First-principles data

We ran SevenNet-l3i5+D3(BJ) (machine-learned potential) on F2O6P2Te (P-3) and found that its V/N is 14.4 Å³/atom.

We ran HSE06 on Pt2SnSrTi (I-4m2) and found that its V/N is 21.5 Å³/atom.

When La2Pt2Zn (C2/m) is calculated with optPBE-vdW, the V/N is 23.4 Å³/atom.

When LaPd2PtAuAg (Cm) is calculated with HSE06, the V/N is 19.0 Å³/atom.